DFT results

When a (100)-oriented SrCa(O2)2 surface in C2/m (terminated by O over O and SrCa, from the bulk band edges) is calculated with HSE, the electron affinity (EA) is 1.1 eV.

When the (001) surface of MgHfZrPd in P4mm (ending in Mg over Pd) is calculated with r²SCAN, the work function Φ is 3.1 eV.